Simulation summary

Compound & Space group & Case & Functional & Remark & Result \\
\hline
Cl6 Co1 Ni1 & P-31m & ε_[0001] = +1%, uniaxial & rev-vdW-DF2 & - & spin polarisation near the Fermi level 98.33 %; largest spin moment on one atom 0.741 μB; energy relative to the unstrained cell 0.425 meV/atom; uniaxial stress, positive in tension 0.896 GPa \\
Sb2 U1 & Pnma & - & r2SCAN meta-GGA & doubtful: differences from other cells or methods may come from unequal k-meshes, smearings or other settings & spin polarisation near the Fermi level 56.69 % \\
Co4 Pt7 & P-1 & - & DFT-LDA & - & spin polarisation near the Fermi level -44.87 %; largest spin moment on one atom 1.903 μB \\
Hf1 Ni7 & P-6m2 & strained +3.6% in shear between [1-100] and [0001] & DFT (PBEsol) & doubtful & spin polarisation near the Fermi level -42.79 % \\
Eu4 O1 Sb2 & I4/mmm & +2.4% biaxial strain parallel to (001), zero out-of-plane strain & DFT (PBEsol) & - & spin polarisation near the Fermi level 98.61 %; largest spin moment on one atom 6.643 μB; energy relative to the unstrained cell 11.41 meV/atom; mean in-plane stress, positive in tension 2.871 GPa \\
Fe3 Nb1 Te4 & P-43m & - & DFT (PBEsol) & - & spin polarisation near the Fermi level -83.71 %; largest spin moment on one atom 2.852 μB \\
Ce1 Co1 Ir1 Si2 & F222 & - & DFT (PBEsol) & - & spin polarisation near the Fermi level 15.33 %; largest spin moment on one atom 0.286 μB \\
Cu1 F6 Rb1 Sc1 & P312 & - & rSCAN & - & spin polarisation near the Fermi level -100 %; largest spin moment on one atom 0.785 μB \\
Br4 Cl2 Ir1 Rb2 & I4/mmm & lattice fixed to that of Cs2IrCl2Br4 & DFT (PBEsol) & doubtful: the smearing may have much effect on the result & spin polarisation near the Fermi level -58.31 %; largest spin moment on one atom 0.548 μB \\
Gd2Pd6In & P-3m1 & -1.5% uniaxial strain along [0001] & HSE06 hybrid DFT & - & spin polarisation near the Fermi level 7.44 %; largest spin moment on one atom 7.098 μB; energy relative to the unstrained cell 0.948 meV/atom; uniaxial stress, positive in tension -0.971 GPa \\
TiTe5 & Cmmm & - & DFT (PBEsol) & - & spin polarisation near the Fermi level 26.61 %; largest spin moment on one atom 0.594 μB \\
Fe1 Pd5 V2 & P-4m2 & lattice fixed to that of V2FeCu5 & DFT (PBEsol) & doubtful & spin polarisation near the Fermi level -26.91 %; largest spin moment on one atom 1.374 μB \\
Co1 Ru4 V5 & P4/mmm & biaxially strained by -0.75% in the (001) plane & r2SCAN meta-GGA & - & spin polarisation near the Fermi level 68.99 %; largest spin moment on one atom 1.520 μB; energy relative to the unstrained cell 1.693 meV/atom; mean in-plane stress, positive in tension -2.526 GPa \\
Ba2 O5 Ti2 & Pmmm & - & vdW-DF-C09 & doubtful & spin polarisation near the Fermi level 19.38 % \\
Mo1 Ni2 Te6 & C2/m & - & HSE06 hybrid DFT & not the ground state & spin polarisation near the Fermi level 48.14 % \\
Co1 Mn2 O4 S2 & Cm & ε_[010] = +0.8%, uniaxial & DFT-LDA & doubtful & spin polarisation near the Fermi level 69.74 % \\
LaCr2Si2 & I4/mmm & - & DFT (PBEsol) & not the ground state; doubtful & spin polarisation near the Fermi level -15.34 % \\
Na2 Sc1 Se4 Ti1 & P2/m & - & LAK & - & spin polarisation near the Fermi level 100 %; largest spin moment on one atom 0.860 μB \\
Al2 Co1 Fe4 & R-3m & pressure: 6 GPa & DFT (PBEsol) & - & spin polarisation near the Fermi level 32.46 %; largest spin moment on one atom 2.001 μB; magnetocrystalline anisotropy (positive for an easy axis) 0.084 meV/atom; magnetocrystalline anisotropy per volume (positive for an easy axis) 1.240 MJ/m³; orbital moment of the most magnetic element 0.038 μB \\
Co1 Mn1 Ni8 Pd2 & P-1 & biaxially strained by +1.6% in the (001) plane & DFT (PBEsol) & - & spin polarisation near the Fermi level -51.00 %; largest spin moment on one atom 3.342 μB; energy relative to the unstrained cell 6.928 meV/atom; mean in-plane stress, positive in tension 5.902 GPa \\
Mn2Ni3 & R-3m & -3.6% biaxial strain in the (10-10) plane & DFT (PBEsol) & - & spin polarisation near the Fermi level -24.67 %; mean in-plane stress, positive in tension -19.05 GPa \\
Co5 Nb1 Ni1 Ti1 & Pmm2 & lattice fixed to that of TiNbCo5Al & r2SCAN meta-GGA & doubtful & spin polarisation near the Fermi level -81.77 %; largest spin moment on one atom 1.654 μB \\
Cr5 Ir1 & P4/mmm & biaxially strained by +1.5% in the (001) plane & AM05 & doubtful: the smearing may have much effect on the result & spin polarisation near the Fermi level 0.96 %; largest spin moment on one atom 0.178 μB \\
Hg1 Ru2 Sc8 Zn1 & I4/mmm & - & DFT (PBEsol) & - & spin polarisation near the Fermi level 8.51 %; largest spin moment on one atom 0.171 μB \\
CoPt7 & Fm-3m & -1% biaxial strain in the (001) plane & HSE06 hybrid DFT & - & spin polarisation near the Fermi level -12.45 %; largest spin moment on one atom 2.514 μB \\
Ta2Re2S3Te5 & P3m1 & - & rVV10 & doubtful: a missing or small moment may come from starting with too little spin, or none & spin polarisation near the Fermi level 7.14 %; largest spin moment on one atom 0.515 μB \\
LaCeNi2Bi2 & P-4m2 & - & DFT (PBEsol) & - & spin polarisation near the Fermi level 76.90 %; largest spin moment on one atom 0.675 μB \\
cubic PbVO3 & - & - & DFT (PBEsol) & doubtful: the k-mesh, or the interpolation on it, may be too coarse & spin polarisation near the Fermi level 16.43 %; largest spin moment on one atom 0.301 μB \\
Bi2 Mn6 Ni1 & P-62m & biaxially strained by -3% in the (10-10) plane & optB88-vdW & doubtful & spin polarisation near the Fermi level 25.97 % \\
Fe3 Hf4 Rh1 & P4/mmm & - & TASK & doubtful & spin polarisation near the Fermi level -27.12 % \\
Ag1 Eu1 F1 S1 & P4/nmm & - & DFT (PBEsol) & - & spin polarisation near the Fermi level 97.83 %; largest spin moment on one atom 6.563 μB \\
F6 Na1 Rh1 & R-3 & - & AM05 & - & spin polarisation near the Fermi level -99.91 %; largest spin moment on one atom 1.116 μB \\